First-principles data

trigonal LiMn₃S₄F₂ (P3̄m1) by r2SCAN+rVV10 → intraband plasma frequency 2.11 eV, Fermi velocity v_F (rms) 3.54 ×10⁵ m/s, ρλ 46.1 ×10⁻¹⁶ Ω m², lowest free-carrier plasma energy 0.08 eV, largest principal plasma frequency 2.58 eV, resistivity–mean free path product along the best axis 30.8 ×10⁻¹⁶ Ω m²
tetragonal FrLiZnSe₂ (I4̄m2) by DFT-HSE06 → calculated E_gap 2.79 eV
orthorhombic MoPd₂Ge₃ (Pmc2₁) by DFT-r2SCAN → reflectance at 450 nm 49 %, reflectance at 550 nm 49 %, reflectance at 633 nm 51 %, reflectance at 650 nm 51 %
SmV2O6(IO3) (Pbcm) by r2SCAN shifted to the HSE06 gap → a-axis refractive index at 589 nm 2.17, real part of the refractive index for E ∥ b at 589 nm 2.21, refractive index for 589 nm light polarised parallel to the c-axis 2.13
monoclinic C₃H₂F₃N₃S (P2₁/c) by DFT-HSE06 → calculated minimum direct band gap 4.28 eV, calculated band gap in the presence of spin-orbit coupling 4.25 eV
Ca4SbTe2I (I4/mmm) by r2SCAN+rVV10 shifted to the HSE06 gap → ordinary index n_o at 589 nm (E ⊥ c) 2.89, refractive index for 589 nm light polarised parallel to the c-axis 2.96
YFe5Al (Pnma) by DFT-r2SCAN → D(E_F) 0.52 per eV per atom
MgMn3Pd4 (Fmmm) by DFT-r2SCAN → avg. Bader charge (Mg) 1.59 e, avg. Bader charge (Mn) 0.75 e, avg. Bader charge (Pd) -0.96 e
tetragonal Nb₃Be₂ (P4/mbm) by DFT-r2SCAN → principal EFG component V_zz at the Be site 0.11 ×10²¹ V/m², (V_xx − V_yy)/V_zz at the Be site 0.02, Be quadrupolar coupling magnitude 0.136 MHz, highest zero-field quadrupole resonance frequency of the Be nuclei 0.068 MHz
LaZn2Si2 (I4/mmm) by DFT-r2SCAN → reflection dip wavelength λ_dip 490 nm, reflectivity at the dip 48 %
C12H19Cl3O2 (P21) by r2SCAN+rVV10 → C46 0.1 GPa
monoclinic Hf₆C₃ON₂ (C2/m) by DFT-r2SCAN → N quadrupolar coupling magnitude 0.304 MHz, highest zero-field quadrupole resonance frequency of the N nuclei 0.261 MHz
orthorhombic SrMgAg₂Ge (Imm2) by DFT-r2SCAN → C11 72.2 GPa, C12 26.1 GPa, C13 53.3 GPa, C22 96.7 GPa, C23 44.9 GPa, C33 76.6 GPa
tetragonal Y₄AsTe₃ (I4/mmm) by r2SCAN+rVV10 → principal EFG component V_zz at the As site -7.62 ×10²¹ V/m², (V_xx − V_yy)/V_zz at the As site 0.00, As quadrupolar coupling magnitude 57.3 MHz, highest zero-field quadrupole resonance frequency of the As nuclei 28.7 MHz
CoSn-type FeSn by DFT-r2SCAN → perceptual lightness L* 78, CIELAB a* 0.00, b* value 5, C* value in CIELAB color space 5
tetragonal RbSn (I4₁/acd) by DFT-r2SCAN → in-plane (ab) electron effective mass 0.45 m_e, c-axis electron effective mass 0.76 m_e
orthorhombic Y₄SbTe₃ (Cmmm) by r2SCAN+rVV10 → formation enthalpy -1.54 eV atom⁻¹
monoclinic Sr₂SnS₃ (C2/c) by DFT-HSE06 → calculated minimum direct band gap 2.61 eV, calculated band gap in the presence of spin-orbit coupling 2.54 eV, calculated lowest direct bandgap including spin-orbit interaction 2.58 eV
tetragonal LaAg₆Zn₂ (P4/mmm) by DFT-r2SCAN → interband part of Im ε(ω) at a photon energy of 3 eV 3.8, interband part of Im ε(ω) at a photon energy of 5 eV 5.0
monoclinic Mg₂Ag₃ (C2/m) by DFT-r2SCAN → volume-normalized absorption cross section of a small nanosphere in water (400–700 nm) 18 μm²/μm³, volume-normalized absorption cross section of a small nanosphere in water (700–1350 nm) 1.4 μm²/μm³
CaTe2 (I4/mcm) by r2SCAN+rVV10 → C11 71.3 GPa, C12 51.1 GPa, C13 17.4 GPa, C33 64.7 GPa, C44 23.3 GPa, C66 54.7 GPa
orthorhombic Fe₃NiRh₄ (Pmmm) by DFT-r2SCAN → Fe 3d electron count per atom (filled states) 6.4, DOS-weighted average of E − E_F over occupied Fe 3d states -3.97 eV, Ni 3d electron count per atom (filled states) 8.7, DOS-weighted average of E − E_F over occupied Ni 3d states -2.09 eV, Rh 4d electron count per atom (filled states) 8.4, DOS-weighted average of E − E_F over occupied Rh 4d states -3.09 eV
rhombohedral La₂Cu₂Zn₁₅ (R3̄m) by DFT-r2SCAN → formation enthalpy -0.27 eV atom⁻¹
tetragonal Y₂Ni₂In (P4/mbm) by DFT-r2SCAN → C11 127 GPa, C12 70.1 GPa, C13 69.3 GPa, C33 116 GPa, C44 50.6 GPa, C66 45.6 GPa